Calculated properties

compound  system  functional  remark  outward translational energy of desorbed ZnCl₂ (estimated, 7.225 eV recoil) [eV]
wz-ZnO(101̄0) (bare, then O exchanged for 2 Cl, 0.7/nm²)  recoil ejection of ZnCl from the surface, Zn at z_top − 1.71 Å (z_top = highest atom), ZnCl kicked as one unit along the outward normal with its shared ligands, bonded to the surface via 2 Zn-O, 1 Zn-Cl and 1 Cl-Zn, A = 1.34 nm², T = 0 K  r2SCAN molecular dynamics  not checked against measurements; may be off, as the trajectory didn't conserve energy well  0.17